First-principles data

Within MACE-MPA-0 (machine-learned potential), cubic MnIr$_2$Zn (space group Fm-3m, #225) (remark: not the ground state) is found to have a formation energy from the elements of -0.22 eV per atom. Within PET-OMat-S (machine-learned potential), Nb2Mn3Au (space group P63/mmc) is found to have a formation energy from the elements of -0.08 eV per atom. cubic Cu$_7$Tl (space group Fm-3m, #225) was studied in PET-OMAD-S (machine-learned potential), where its formation energy from the elements equals 0.15 eV per atom. tetragonal V$_5$MnNi$_4$ (space group P4/mmm, #123) was studied in DFT-r2SCAN (remark: doubtful), where its formation energy from the elements equals -0.13 eV per atom. Within PET-MAD-S 1.6 (machine-learned potential), orthorhombic Ta$_6$CAs$_5$ (space group Amm2, #38) is found to have a formation energy from the elements of -0.05 eV per atom. tetragonal Pb$_2$TiSiO$_6$ (space group P4/mmm, #123) was studied in DFT-PBEsol, where its formation energy from the elements equals -2.19 eV per atom. trigonal Ca$_2$YTe$_3$ (space group P-3m1, #164) was studied in DFT-HSE06, where its formation energy from the elements equals -1.72 eV per atom. Within DFT-r2SCAN, tetragonal La$_2$Rh$_4$FeBi$_3$ (space group P-4m2, #115) (remark: not the ground state) is found to have a formation energy from the elements of -0.52 eV per atom. Within MS-B86bl, cubic Sc$_4$Te$_3$Se (space group Pm-3m, #221) (ordered Imma structure with 50% unlike-atom pairs) (remark: doubtful: it includes the strain energy of another functional's geometry) is found to have a formation energy from the elements of -1.19 eV per atom. tetragonal Be$_{12}$Ta (space group I4/mmm, #139) was studied in PET-OMat-S (machine-learned potential), where its formation energy from the elements equals -0.17 eV per atom. monoclinic Rb$_2$LaYTe$_4$ (space group P2/m, #10) was studied in DFT-PBEsol, where its formation energy from the elements equals -1.41 eV per atom. Within PET-MAD-S 1.6 (machine-learned potential), HfZrGa2 (space group P21/c) is found to have a formation energy from the elements of -0.66 eV per atom. Within LAK, hexagonal Ta$_2$NbN$_3$ (space group P-6, #174) (remark: doubtful: it includes the strain energy of another functional's geometry) is found to have a formation energy from the elements of -1.29 eV per atom. Within r2SCAN+D3(BJ), orthorhombic C$_5$H$_7$F$_2$N$_5$ (space group Pnma, #62) is found to have a formation energy from the elements of -0.46 eV per atom. Within DFT (LDA), hexagonal NiAgPd$_3$Al (space group P-6m2, #187) (remark: doubtful: it includes the strain energy of another functional's geometry) is found to have a formation energy from the elements of -0.23 eV per atom. Within rMS-RPBEl, tetragonal Fe$_5$Si$_2$Ge (space group I4/mmm, #139) (remark: doubtful: it includes the strain energy of another functional's geometry) is found to have a formation energy from the elements of -0.28 eV per atom. Within DFT-PBEsol, tetragonal PbB$_2$Te$_4$ (space group I422, #97) is found to have a formation energy from the elements of 0.15 eV per atom. Within SOGGA, Mg2SiO4 (space group P-3m1) is found to have a formation energy from the elements of -2.80 eV per atom. In experiments on Mg2SiO4 (olivine, Pnma), the formation enthalpy is -3.2135 eV/atom (298.15 K). Within DFT-HSE06, cubic Sc$_3$Sn (space group Pm-3m, #221) is found to have a formation energy from the elements of -0.41 eV per atom. monoclinic InAl$_3$N$_3$P (space group Cm, #8) was studied in DFT-PBEsol, where its formation energy from the elements equals -0.64 eV per atom. Within DFT-PBEsol, orthorhombic Hf$_2$TaCoSi$_4$ (space group Pmm2, #25) is found to have a formation energy from the elements of -0.45 eV per atom. AlBNSb (space group P3m1) was studied in rev-vdW-DF2, where its formation energy from the elements equals -0.10 eV per atom. Within DFT-r2SCAN, rhombohedral Ni$_2$Cu$_5$ (space group R-3m, #166) is found to have a formation energy from the elements of 0.02 eV per atom. tetragonal MnNi$_5$Ga$_4$ (space group P4/mmm, #123) was studied in DFT-HSE06 (remark: doubtful), where its formation energy from the elements equals -0.42 eV per atom.